Computed values

formula & system & functional & remark & result \\
\hline
the aqueous cleavage of the Si-Si bond of SiH3-SiH3 (a cluster model of silicon) by HF2⁻ & 2 further explicit waters, etchant at 1 mol/L, an alternative to the lowest path found, associative path & LC-ωPBE-D3(BJ)/SMD//B3LYP-D4 & this method missed its lab check & Gibbs energy barrier at 25 °C (largest rise from the reactants or any minimum reached first) 108.4 kJ/mol \\
reaction in water of the H$_{2}$F$_{3}$⁻ anion with the silicon nitride model compound Si(NHSiH$_{3}$)$_{2}$(NH$_{2}$)-NH$_{2}$ to break the Si–N bond & 3 further explicit waters, etchant at 1 mol/L, a second alternative to the lowest path found, associative path & PBE0-D3(BJ)/SMD//B3LYP-D4 & this method missed its lab check; ωB97M-V's Si-N barriers are far below those from measured etch rates & Gibbs energy barrier at 25 °C (largest rise from the reactants or any minimum reached first) 36.7 kJ/mol \\
the aqueous oxidation of the Si-Si bond of SiH(OH)2-SiH3 (a cluster model of silicon) by H2O2 with NH3 & 3 further explicit waters, etchant at 1 mol/L, its parts already together, multistep oxidation & LC-ωPBE-D3(BJ)/SMD//B3LYP-D4 & this method missed its lab check & Gibbs energy barrier at 25 °C (largest rise from the reactants or any minimum reached first) 65.1 kJ/mol; log10 of the Eyring rate per bond in s⁻¹ (25 °C, 1 mol/L of preassociated etchant) 1.4 \\
Ga-O bond cleavage of the Ga silicate cluster model Ga(OH)$_{2}$(H$_{2}$O)-OSi(OH)$_{3}$ by acid hydrolysis with H$_{3}$O⁺ in water & 3 further explicit waters, etchant at 1 mol/L, hydrolysis & PBE0-D3(BJ)/SMD//B3LYP-D4 & this method missed its lab check; the metal has fewer neighbors than in many solids, so may react far more easily than its film; the metal may hold too few waters; ωB97M-V's barriers on metals are below measured ones; forms with a further bridge, which can be much lower, were left out & Gibbs energy barrier at 25 °C (largest rise from the reactants or any minimum reached first) 21.2 kJ/mol; log10 of the Eyring rate per bond in s⁻¹ (25 °C, 1 mol/L of etchant) 9.1 \\
SiF$_{3}$–NHSi(CH$_{3}$)$_{3}$ + H2O (aqueous Si–N cleavage assisted by H$_{3}$PO$_{4}$, SiCN cluster model) & 3 further explicit waters, etchant at 1 mol/L, associative path & ωB97M-V/C-PCM//B3LYP-D4 & this method missed its lab check; ωB97M-V's Si-N barriers are far below those from measured etch rates & Gibbs energy barrier at 25 °C (largest rise from the reactants or any minimum reached first) 67.1 kJ/mol; log10 of the Eyring rate per bond in s⁻¹ (25 °C, 1 mol/L of etchant) 1.0 \\
oxidation of the Si-Si bond in the silicon cluster model SiH$_{2}$F-SiH$_{3}$ by H$_{2}$SO$_{5}$ in aqueous solution & 3 further explicit waters, etchant at 1 mol/L, its parts already together, multistep oxidation & LC-ωPBE-D3(BJ)/SMD//B3LYP-D4 & this method missed its lab check & Gibbs energy barrier at 25 °C (largest rise from the reactants or any minimum reached first) 103.3 kJ/mol; log10 of the Eyring rate per bond in s⁻¹ (25 °C, 1 mol/L of preassociated etchant) -5.3 \\
the aqueous cleavage of the Si-N bond of Si(NHSiH3)(OH)2-NHSiH3 (a cluster model of silicon nitride) by HF2⁻ & 3 further explicit waters, etchant at 1 mol/L, a second alternative to the lowest path found, associative path & PBE0-D3(BJ)/SMD//B3LYP-D4 & this method missed its lab check; ωB97M-V's Si-N barriers are far below those from measured etch rates & Gibbs energy barrier at 25 °C (largest rise from the reactants or any minimum reached first) 56.3 kJ/mol \\
aqueous cleavage of the Si-C bond of Si(OH)2-CH2 in the ring Si(OH)2CH2(SiH2CH2) (a cluster model of SiC or SiCO) by acid hydrolysis with H3O⁺ & 3 further explicit waters, etchant at 1 mol/L, direct path with no adduct & ωB97M-V/C-PCM//B3LYP-D4 & this method missed its lab check; probably too high, as the hydronium must stay beside the bond & Gibbs energy barrier at 25 °C (largest rise from the reactants or any minimum reached first) 111.8 kJ/mol; log10 of the Eyring rate per bond in s⁻¹ (25 °C, 1 mol/L of etchant) -6.8 \\